DFT results

| Formula | Symmetry | Method | Absolute Raman efficiency of the dominant line at wavenumbers greater than 50 cm⁻¹ [10⁻⁹ per cm and steradian] | Total Raman efficiency S_tot for shifts above 50 cm⁻¹ without LO lines [10⁻⁹ per cm and steradian] | Area fraction of the strongest peak in the Raman spectrum [%] |
|---|---|---|---|---|---|
| TaNbS2Cl2 | P3m1 | perturbation theory for the Raman spectrum (r²SCAN, on vdW-DF-cx's modes) | 4581.7 | 12924.3 | 35 |